DFT results

According to r2SCAN+rVV10, the (100) surface of SnZnSrSe₄ (Ama2, No. 40) has a surface energy of 0.5 J/m2.
At the r2SCAN+rVV10 level, chalcopyrite MgSiAs₂ (I-42d, No. 122) shows a net moment of 0.0 μB/atom.
According to DFT-PBEsol, AlTi₆Sb (Pm-3, No. 200) has a volume of 17 Å³/atom.
At the DFT-r2SCAN level, ScAl3 (R-3m) shows a root-mean-square Fermi velocity of 6.25 10⁵ m/s, a plasma frequency along a of 4.32 eV, a plasma frequency along b of 4.32 eV and a plasma frequency along c of 3.77 eV.
According to r2SCAN+rVV10, Sn₂Te₃ (R-3m, No. 166) has a density of 6.50 g/cm³, an energy above competing phases of 0 meV/atom, a cohesive energy of 3.12 eV/atom and a states at Fermi level of 0.45 per eV per atom.
According to r2SCAN+U, Y7Cu16NbO32 (C2) has a density of 6.20 g/cm³ and an energy above competing phases of 29 meV/atom.
At the DFT (LDA) level, Co₂Mg₃Nd₄ (P2/m, No. 10) shows a density of 6.03 g/cm³, an energy above competing phases of 5 meV/atom and a states at Fermi level of 0.70 per eV per atom.
According to r2SCAN+D4, NbTe5 (P21/m) has a density of 6.19 g/cm³, an energy above competing phases of 57 meV/atom and a states at Fermi level of 0.25 per eV per atom.
According to DFT-HSE06, SnCs₂Te₄ (Pnma, No. 62) has a calculated least direct gap of 1.25 eV and a calculated band gap with spin-orbit coupling of 1.12 eV.
At the DFT-r2SCAN level, Co3Ru (P-6m2) shows a shear modulus of 112 GPa and a Young's modulus of 292 GPa.
According to the study of doping limits (r2SCAN, against HSE06's band edges), HfBaN₂ (P4/nmm, No. 129) has a n-type doping limit below the conduction-band bottom of -0.84 eV, a p-type doping limit above the valence-band top of 0.33 eV and a higher doping limit of 0.33 eV.
According to DFT-r2SCAN, Zn₈Y₂Ba₂O₁₃ (Cm, No. 8) has a net moment of 0.0 μB/atom.
At the DFT-r2SCAN level, SnZnLa₂O₆ (P2₁/c, No. 14) shows a shear modulus of 61 GPa and a Young's modulus of 162 GPa.
At the DFT-r2SCAN level, ZrSi₂O₆ (C2/c, No. 15) (remark: without LO-TO splitting) shows a top optical phonon of 1109 cm-1.
According to DFT-r2SCAN, Ca2TaN3 (C2/c) has a net moment of 0.0 μB/atom.
According to DFT-r2SCAN, Co₄MgB₄ (P4₂/nmc, No. 137) has a volume of 9 Å³/atom.